HSE06 gives sulfur-site arsenic (AsS) (site 3 of 3) in PtS3TeZr [P3m1, no. 156] (16.7% As) a theoretical occupied-unoccupied gap of 0.000 eV.
LDA predicts that a neutral tellurium-site vacancy (VTe) in a sheet of InTe (36-atom cell) has a theoretical largest spacing between adjacent energy levels near the Fermi level of 0.513 eV and a theoretical occupied-unoccupied gap of 0.513 eV.
r2SCAN gives iodine-site tellurium (TeI) in BiCa2I [R-3m, no. 166] (1 in 7) a lattice parameter a of 4.633 angstrom, a c lattice constant of 22.88 angstrom, a ⟨d⟩ from the doped site to its 6 NNs of 3.285 angstrom and a change in average atomic volume of -1.704 %.
HSE06 predicts that ordered Ba0.8Sr0.2O [I4/m, no. 87] has a theoretical largest spacing between adjacent energy levels near the Fermi level of 3.515 eV and a theoretical occupied-unoccupied gap of 3.515 eV.
LDA gives the (110) surface of Ba2SrMg [P4mm] (15.0 Å film) (remark: doubtful: it includes the strain energy of another functional's geometry) a surface energy per unit area of 0.57 J m⁻².
r2SCAN+D3(BJ)-ATM gives a Cu2S3Si(010) slab [Fdd2, no. 43] (11.0 Å film) (remark: doubtful: the result may owe much to the strain of another method's geometry) an electron affinity of 4.09 eV.
TASK gives uranium-site hafnium (HfU) in B4ReU [Cmmm, no. 65] (1 in 4) a DOS near EF (about ±0.4 eV) of 0.505 states/eV per atom.
r2SCAN gives a sheet of InGeS3 an electron affinity of 4.46 eV.
r2SCAN+SOC predicts that a neutral copper-site vacancy (VCu) (next to 5 Cu and 7 Pt) in CuPt2 [P3m1, no. 156] (36-atom cell) has a DOS near EF (about ±0.4 eV) of 0.775 states/eV per atom.
HSE06 gives a GeIrMgRu(110) slab [F-43m, no. 216] (8.5 Å film) (remark: doubtful: it includes the strain energy of another functional's geometry) a surface energy per unit area of 1.93 J m⁻².
PBEsol predicts that a neutral Nb vacancy (site 1 of 2) in ZrNb2N3 [R32] (48-atom cell) has a DOS near EF (about ±0.4 eV) of 0.357 states/eV per atom.
r2SCAN+rVV10 gives Rh3V [P63/mmc, no. 194] a DOS near EF (about ±0.2 eV) of 0.601 states/eV per atom.
HSE06 gives the (11-20) surface of AgInSn [R3m] (8.4 Å film) a DOS near EF (about ±0.2 eV) of 0.309 states/eV per atom.
PBEsol gives Ge substituting for Zn in ZnTe [P6422] (1 in 12) an energy of substitution of 1.05 eV.
TM predicts that FeCoAl2 [I41/amd] has a DOS near EF (about ±0.4 eV) of 0.708 states/eV per atom, a DOS spin polarization near EF of -41.24 % and a max. atomic spin moment ms of 0.469 μB.
r2SCAN predicts that cobalt-site ruthenium (RuCo) (4-fold site) in B2Co5P [Fmmm, no. 69] (1 in 20) has an energy of substitution of 0.82 eV.
BLYP gives an Ag7Ga2Zn2(010) slab [Imm2, no. 44] (11.7 Å film) a work function φ of 3.80 eV.
HSE06 gives a neutral germanium-site vacancy (VGe) in ordered Y3GeSe1.5S0.5 [P-1, no. 2] (36-atom cell) a DOS near EF (about ±0.4 eV) of 0.297 states/eV per atom.
AM05 gives V substituting for Ni in L12 Ni3Sn [Pm-3m] (1 in 24) a DOS near EF (about ±0.4 eV) of 0.764 states/eV per atom, a DOS spin polarization near EF of 2.50 %, a total spin moment per cell of 2.191 μB and a max. atomic spin moment ms of 1.021 μB.
HSE12 gives P substituting for Sb (next to 4 Se and 2 Te) in Bi4Sb2Se4Te5 [P1] (1 in 4) a theoretical largest spacing between adjacent energy levels near the Fermi level of 0.818 eV and a theoretical occupied-unoccupied gap of 0.818 eV.
PET-OMAD-S (machine-learned potential) gives neutral antisite lanthanum on the palladium sublattice (LaPd) in BLa2Pd6Sn [C2/m, no. 12] (30-atom cell, from the pure elements) a formation energy E_f of -0.32 eV.
SevenNet-l3i5+D3(BJ) (machine-learned potential) predicts that Bi2OTe2 [C2/m, no. 12] has a bulk modulus K of 46 GPa.
PBEsol predicts that ordered Cs0.75Rb0.25ScS2 [R3m, no. 160] has an average electron effective mass of 0.60 m₀.
HSE06 gives an AgBr3(10-10) slab [R-3m, no. 166] (12.1 Å film) a theoretical direct gap Eg,dir of 1.033 eV.
PBEsol gives sulfur-site nitrogen (NS) in Pd3S2Sn2 [I213, no. 199] (1 in 8) a DOS near EF (about ±0.4 eV) of 0.357 states/eV per atom.
SOGGA predicts that copper-site zinc (ZnCu) in AlCu4GaScTi [P4/mmm, no. 123] (1 in 16) has a DOS near EF (about ±0.4 eV) of 0.324 states/eV per atom.
r2SCAN gives a Br6Fr2Pd(111) slab [Fm-3m, no. 225] (18.6 Å film) an E_vac − E_VBM of 6.32 eV.
r2SCAN gives a Pd2Sc2Sn(100) slab [P4/mbm, no. 127] (3.7 Å film) a surface energy per unit area of 1.40 J m⁻².
r2SCAN predicts that a Sn2YZn2(001) slab [Cmcm, no. 63] (8.6 Å film) has a work function φ of 4.04 eV.
TASK predicts that AlAuBr3Cl [P1, no. 1] has a theoretical direct gap Eg,dir of 4.416 eV.
r2SCAN+rVV10 predicts that silicon-site ruthenium (RuSi) in orthorhombic S2Si (1 in 16) has a total spin moment per cell of 2 μB and a max. atomic spin moment ms of 1.091 μB.
HSE06 gives a neutral W vacancy in Ta2WRu [Fm-3m] (32-atom cell, from the pure elements) (remark: doubtful: it includes the strain energy of another functional's geometry) a formation energy E_f of 2.07 eV.